Computed values

Q: What does r²SCAN+SOC give for the (010) surface of Hf3Ti2C2N3 [Imm2] (4.5 Å film) (remark: doubtful: it includes the strain energy of another functional's geometry)?
A: The surface energy per unit area is 1.77 J/m^2.

Task: estimate the PBEsol result for a neutral Ni vacancy in VNi [P4/nmm] (32-atom cell).
Answer: electronic density of states near the Fermi level (within about 0.4 eV) 0.972 states/eV per atom

Task: estimate the HSE06 result for RbO4Br [No. 62].
Answer: a-axis lattice constant 9.464 angstrom, cell length b 6.210 angstrom, c-axis lattice parameter 7.854 angstrom, density ρ 3.301 g cm⁻³, mean distance to the closest neighbouring atom 1.839 angstrom and minimum nearest-neighbour distance 1.604 angstrom
Experimentally, it has a density of 3.68 g/cm³ (298 K).

Q: What does LDA give for In3AlGa2Sb6 [P31m]?
A: The arithmetic mean of the Voigt and Reuss shear moduli is 25.99 GPa, the VRH Young's modulus is 66.39 GPa, the highest Γ-point phonon frequency of the simulation cell is 296.7 cm-1, the formation energy referenced to the P3m1 phases of InGaSb2 and InAlSb2 is 1.411 meV atom⁻¹, the Poisson's ratio from the Hill-averaged bulk and shear moduli is 0.277 and the Vickers hardness (empirical model) is 3.925 GPa.